Calculated properties

Compound & Space group & Case & Functional & Remark & ΔE$_f$ [eV atom⁻¹] \\
\hline
orthorhombic Fe$_2$MnSiGe & Pmm2, #25 & - & hybrid DFT (HSE06) & doubtful: it includes the strain energy of another functional's geometry & 0.0 \\
MoSnS$_4$ & - & 2D sheet & DFT (r2SCAN) & - & -0.4 \\
tetragonal PdSr$_3$La & I4mm, #107 & - & hybrid DFT (HSE06) & - & -0.2 \\
Nb2Ti4Ta3 & P-3m1 & - & MS-PBEl & doubtful: it includes the strain energy of another functional's geometry & 0.1 \\
Pb3Hg2S4Te & R3m & - & PET-MAD-S 1.6 (machine-learned potential) & - & -0.4 \\
monoclinic Ti$_2$ZrS$_3$Se$_3$ & Cm, #8 & - & r²SCAN+D3(BJ) & - & -1.5 \\
V7AlN2 & Fm-3m & - & hybrid DFT (HSE06) & - & -0.6 \\
CuAlSe2 & R3m & - & MACE-MPA-0 (machine-learned potential) & - & -0.6 \\